Computed values

OsPS [P21/c], at 600 K; r2SCAN; lattice thermal conductivity: 19 W/m-K; kL (no isotope scattering): 19 W/m-K; polycrystalline lattice thermal conductivity (100 nm grain size): 11 W/m-K; phonon thermal diffusivity: 7.3 mm²/s; volumetric heat capacity at constant volume: 2.59 MJ/(m³ K); Cv-weighted anharmonic phonon linewidth as % of frequency: 0.67
Sr3ErRhO6 [R-3c], temperature: 600 K; r2SCAN; lattice thermal conductivity: 2.9 W/m-K; kL (no isotope scattering): 2.9 W/m-K; polycrystalline lattice thermal conductivity (100 nm grain size): 2.4 W/m-K; phonon thermal diffusivity: 1.0 mm²/s; volumetric heat capacity at constant volume: 2.80 MJ/(m³ K); Cv-weighted anharmonic phonon linewidth as % of frequency: 3.8
Zn2GaCr3Se8 [R-3m], temperature: 300 K; r2SCAN; lattice thermal conductivity: 7.7 W/m-K; kL (no isotope scattering): 7.9 W/m-K; polycrystalline lattice thermal conductivity (100 nm grain size): 3.7 W/m-K; phonon thermal diffusivity: 4.2 mm²/s; volumetric heat capacity at constant volume: 1.84 MJ/(m³ K); Cv-weighted anharmonic phonon linewidth as % of frequency: 1.1
MoSiP3O11 [R-3c], temperature: 600 K; r²SCAN+U; lattice thermal conductivity: 2.3 W/m-K; kL (no isotope scattering): 2.3 W/m-K; polycrystalline lattice thermal conductivity (100 nm grain size): 1.9 W/m-K; phonon thermal diffusivity: 0.84 mm²/s; volumetric heat capacity at constant volume: 2.68 MJ/(m³ K); Cv-weighted anharmonic phonon linewidth as % of frequency: 3.4
Na2Zn(SeO4)2·2H2O [P-1], temperature: 300 K; r2SCAN; κ_lat (a axis): 2.0 W/m-K; b-direction phonon thermal conductivity kph: 1.6 W/m-K; c-axis lattice thermal conductivity: 1.2 W/m-K
xenotime YPO4 [I4_1/amd], temperature: 600 K; r2SCAN; κ_lat (a axis): 7.1 W/m-K; b-direction phonon thermal conductivity kph: 7.1 W/m-K; c-axis lattice thermal conductivity: 11 W/m-K
BaPdSe2 [Cmcm], at 300 K; r²SCAN+rVV10; κ_lat (a axis): 1.3 W/m-K; b-direction phonon thermal conductivity kph: 1.4 W/m-K; c-axis lattice thermal conductivity: 1.7 W/m-K
Sc2TiO5 [Cmc2_1], temperature: 600 K; r2SCAN; lattice thermal conductivity: 4.5 W/m-K; kL (no isotope scattering): 4.5 W/m-K; polycrystalline lattice thermal conductivity (100 nm grain size): 3.6 W/m-K; phonon thermal diffusivity: 1.5 mm²/s; volumetric heat capacity at constant volume: 3.05 MJ/(m³ K); Cv-weighted anharmonic phonon linewidth as % of frequency: 5.6
NASICON-type SrTi4(PO4)6, temperature: 300 K; r2SCAN; κ_lat (a axis): 1.4 W/m-K; b-direction phonon thermal conductivity kph: 1.4 W/m-K; c-axis lattice thermal conductivity: 1.5 W/m-K
AgNiAlF6 [P-31c], at 600 K; r²SCAN+U; κ_lat (a axis): 1.6 W/m-K; b-direction phonon thermal conductivity kph: 1.6 W/m-K; c-axis lattice thermal conductivity: 0.64 W/m-K
Cs2SnS3 [C2/m], temperature: 300 K; r²SCAN+rVV10; κ_lat (a axis): 0.41 W/m-K; b-direction phonon thermal conductivity kph: 0.62 W/m-K; c-axis lattice thermal conductivity: 0.40 W/m-K
ZrSeS [P3m1], at 600 K; r²SCAN+rVV10; lattice thermal conductivity: 4.4 W/m-K; kL (no isotope scattering): 4.4 W/m-K; polycrystalline lattice thermal conductivity (100 nm grain size): 3.0 W/m-K; phonon thermal diffusivity: 2.6 mm²/s; volumetric heat capacity at constant volume: 1.68 MJ/(m³ K); Cv-weighted anharmonic phonon linewidth as % of frequency: 5.4